DFT results

- adsorbed SiH3(NiPr2) on a hydroxylated rutile SnO2(110) slab with 4.7 terminal OH and 4.7 bridging OH per square nanometre, coverage 0.78 per nm², intact: HSE06-D3//r2SCAN+rVV10 (remark: not checked against measurements; depends on the slab's thickness; at best metastable, as a reacted form is lower in r2SCAN+rVV10) adsorption energy, defined as E(adsorbate/surface) − E(surface) − E(free adsorbate) -0.66 eV
- benzaldehyde adsorbed on bare TiN(100), coverage 0.86 per nm², intact: vdW-DF2 (remark: the same calculation in r2SCAN+rVV10 missed its lab check) adsorption energy, defined as E(adsorbate/surface) − E(surface) − E(free adsorbate) -1.45 eV
- SiMe3(OMe) adsorbed on bare α-MoO3(010), coverage 0.77 per nm², intact: ωB97M-V//r2SCAN+rVV10 (remark: not checked against measurements; at best metastable, as a reacted form is lower in r2SCAN+rVV10) adsorption energy, defined as E(adsorbate/surface) − E(surface) − E(free adsorbate) -0.37 eV
- NH adsorbed on amorphous HfO2 with 6.7 OH per nm², coverage 0.84 per nm², intact: HSE06-D3//r2SCAN+rVV10 (remark: not checked against measurements; one small patch, and a learned potential made the glass; a bond of the surface opens) adsorption energy, defined as E(adsorbate/surface) − E(surface) − E(free adsorbate) -2.21 eV
- EtOH adsorbed on fluorinated bixbyite Y2O3(111), with 3.1 bridging F per nm², coverage 0.52 per nm², intact: r2SCAN+rVV10 (remark: not checked against measurements) adsorption energy, defined as E(adsorbate/surface) − E(surface) − E(free adsorbate) -1.26 eV
- CF2 on hydroxylated α-quartz SiO2(0001) with 9.7 geminal (Q2) silanols per nm², coverage 0.70 per nm², intact: CCSD(T)-corrected RPA+rSE//r2SCAN+rVV10 (remark: not checked against measurements; at best metastable, as a reacted form is lower in r2SCAN+rVV10) adsorption energy, defined as E(adsorbate/surface) − E(surface) − E(free adsorbate) -0.21 eV
- dicobalt hexacarbonyl tert-butylacetylene adsorbed on bare C54-TiSi2(001), coverage 0.64 per nm², intact: rev-vdW-DF2 (remark: not checked against measurements; partly dissociated, with a bond stretched by over 18%; the thin slab distorts; the surface is metastable, as it has a lower form) adsorption energy, defined as E(adsorbate/surface) − E(surface) − E(free adsorbate) -4.75 eV
- HMe-amd adsorbed on Co(0001), HMe-amd: N,N'-dimethylacetamidine: optB88-vdW//rev-vdW-DF2 (remark: the same calculation in rev-vdW-DF2 missed its lab check) energy of adsorption (negative = exothermic) -1.52 eV, formation energy (gas-phase references: CH4, NH3, H2) 2.97 eV
- atomic N adsorbate on Si(111) capped with one Cl per top Si atom, coverage 0.87 per nm²: ωB97M-V//r2SCAN+rVV10 (remark: not checked against measurements; a bond of the surface opens) adsorption energy, defined as E(adsorbate/surface) − E(surface) − E(free adsorbate) -3.90 eV, binding energy relative to ½ N2 (negative = more stable than ½ N2) 1.11 eV
- MoO2F adsorbed on Mo(321): rev-vdW-DF2 (remark: this method missed its lab check) energy of adsorption (negative = exothermic) -6.21 eV, formation energy taking Mo(s), HF(g), H2O(g) and H2(g) as the reference states -4.36 eV
- AlH3(NMe3) adsorbed on bare RuAl(110), coverage 1.00 per nm², intact: vdW-DF2 (remark: the same calculation in r2SCAN+rVV10 missed its lab check; partly dissociated, with a bond stretched by over 18%) adsorption energy, defined as E(adsorbate/surface) − E(surface) − E(free adsorbate) -2.44 eV
- 1,4-di-tert-butyl-1,4-diazabutadiene adsorbed on hydroxylated α-Al2O3(0001), with 15.3 bridging OH per nm², coverage 0.73 per nm², intact: rev-vdW-DF2//r2SCAN+rVV10 (remark: not checked against measurements) adsorption energy, defined as E(adsorbate/surface) − E(surface) − E(free adsorbate) -0.79 eV
- MgCp2 adsorbed on Si0.5Ge0.5(100)-(2×1), with one Cl on each dimer atom, coverage 0.82 per nm², intact: r2SCAN+rVV10 (remark: not checked against measurements; one random arrangement of the alloy; at best metastable, as a reacted form is lower in r2SCAN+rVV10) adsorption energy, defined as E(adsorbate/surface) − E(surface) − E(free adsorbate) -0.50 eV
- AlEt3 adsorbed on fluorinated monoclinic ZrO2(-111), with 18.0 F per nm², coverage 0.75 per nm², intact: RPBE-D3//r2SCAN+rVV10 (remark: not checked against measurements; partly dissociated, with a bond stretched by over 18%; counts from the monomer, though the vapour can be largely dimers; the surface is metastable, as it has a lower form; a bond of the surface opens) adsorption energy, defined as E(adsorbate/surface) − E(surface) − E(free adsorbate) -0.69 eV
- H2O on GaN(10-10) where each outermost Ga holds one OH and each outermost N holds one H, coverage 1.01 per nm², intact: HSE06-D3//r2SCAN+rVV10 (remark: not checked against measurements) adsorption energy, defined as E(adsorbate/surface) − E(surface) − E(free adsorbate) -0.62 eV
- C2H4 adsorbed on the Ni(111) surface: optB88-vdW//rev-vdW-DF2 (remark: the same calculation in rev-vdW-DF2 missed its lab check) energy of adsorption (negative = exothermic) -1.01 eV, E_f (vs. CH4(g), H2(g)) 1.30 eV
- NO adsorbed on Al/Co-terminated CoAl(110): r2SCAN+rVV10//rev-vdW-DF2 (remark: the same calculation in rev-vdW-DF2 missed its lab check; the slab's lower magnetic state isn't used) energy of adsorption (negative = exothermic) -2.72 eV, formation energy (gas-phase references: NH3, H2O, H2) 1.74 eV
- SiCl3CH3 adsorbed on the W(110) surface: r2SCAN+rVV10//rev-vdW-DF2 (remark: the same calculation in rev-vdW-DF2 missed its lab check) energy of adsorption (negative = exothermic) -0.78 eV, ΔE_form (ref. CH4(g), SiH4(g), HCl(g), H2(g)) -3.27 eV
- CH2CNH adsorbed on the Cu(111) surface: r2SCAN+rVV10//rev-vdW-DF2 (remark: the same calculation in rev-vdW-DF2 missed its lab check) energy of adsorption (negative = exothermic) -1.19 eV, formation energy (gas-phase references: CH4, NH3, H2) 3.59 eV
- adsorbed C2H2 on Si-terminated TaSi2(10-12): optB88-vdW//rev-vdW-DF2 (remark: the same calculation in rev-vdW-DF2 missed its lab check) energy of adsorption (negative = exothermic) -2.57 eV, E_f (vs. CH4(g), H2(g)) 1.86 eV
- Al(CH3CH(CH2)CH3)2I adsorbed on Al-terminated θ-CuAl2(001): rev-vdW-DF2 (remark: this method missed its lab check) energy of adsorption (negative = exothermic) -1.70 eV, formation energy taking Al(s), CH4(g), HI(g) and H2(g) as the reference states 2.40 eV
- HI on the Al/Ni-terminated (110) surface of NiAl at an initial O coverage of 10.7 atoms nm⁻², 0.94 nm² cell: RPBE//rev-vdW-DF2 (remark: the same calculation in rev-vdW-DF2 missed its lab check on clean surfaces; the surface itself rearranges; an adsorbed state may be short-lived) energy of adsorption (negative = exothermic) 0.25 eV
- BF3 on a free-standing MoS2 monolayer, coverage 0.72 per nm², intact: HSE06-D3//r2SCAN+rVV10 (remark: not checked against measurements) adsorption energy, defined as E(adsorbate/surface) − E(surface) − E(free adsorbate) -0.26 eV
- CH3CHCH2 adsorbed on the Ru(10-15) surface: rev-vdW-DF2 (remark: this method missed its lab check) energy of adsorption (negative = exothermic) -1.81 eV, E_f (vs. CH4(g), H2(g)) 1.02 eV
- clean beta-phase Si3N4(10-10) substrate after SiH4 adsorption, coverage 0.76 per nm², intact: r2SCAN+rVV10 (remark: not checked against measurements; at best metastable, as a reacted form is lower in r2SCAN+rVV10) adsorption energy, defined as E(adsorbate/surface) − E(surface) − E(free adsorbate) -0.64 eV
- Pt(CH2CHCH2)2 on the silicon-terminated PtSi(011) surface, Miller index referred to axes b < a < c: optB88-vdW//rev-vdW-DF2 (remark: the same calculation in rev-vdW-DF2 missed its lab check) energy of adsorption (negative = exothermic) -3.94 eV, formation energy with Pt(s), CH4(g) and H2(g) as reference states 3.63 eV
- atomic Cl adsorbed on Co/Si-terminated CoSi(100) precovered with 20.5 Co per nm², 1.17 nm² cell: rev-vdW-DF2 (remark: this method missed its lab check on clean surfaces) energy of adsorption (negative = exothermic) -3.95 eV, change in adsorption energy relative to the clean surface (positive = weaker binding) -0.49 eV
- NH adsorbed on bare anatase TiO2(101), coverage 0.86 per nm², intact: RPBE-D3//r2SCAN+rVV10 (remark: not checked against measurements; a bond of the surface opens) adsorption energy, defined as E(adsorbate/surface) − E(surface) − E(free adsorbate) -1.85 eV
- Hf(NMe2)4 adsorbed on bare InP(110), coverage 0.68 per nm², intact: RPBE-D3//r2SCAN+rVV10 (remark: the same calculation in r2SCAN+rVV10 missed its lab check) adsorption energy, defined as E(adsorbate/surface) − E(surface) − E(free adsorbate) -1.49 eV
- atomic H adsorbed on bare NiSi(010), in the setting Pnma, whose b is the shortest axis, coverage 0.89 per nm²: RPBE (remark: not checked against measurements; the thin slab distorts; the surface is metastable, as it has a lower form) adsorption energy, defined as E(adsorbate/surface) − E(surface) − E(free adsorbate) -2.77 eV, binding energy relative to ½ H2 (negative = more stable than ½ H2) -0.48 eV
- C6H6 on the γ-TiAl(110) surface terminated by Al: RPBE//rev-vdW-DF2 (remark: the same calculation in rev-vdW-DF2 missed its lab check) energy of adsorption (negative = exothermic) 0.19 eV, E_f (vs. CH4(g), H2(g)) 7.19 eV
- GaEt3 adsorbed on AlN(0001), with NH2 on three in four of the top Al atoms and NH3 on the rest, coverage 1.00 per nm², intact: HSE06-D3//r2SCAN+rVV10 (remark: not checked against measurements; the slab has an unscreened polarization field) adsorption energy, defined as E(adsorbate/surface) − E(surface) − E(free adsorbate) -0.94 eV